GeSi3C3Sn (space group P3m1, trigonal) / GFN1-xTB (tight binding) / volume 14.2 Å³ per atom
KScTi2O6 (space group P4/mmm) / GGA-PBE / volume 11.6 Å³ per atom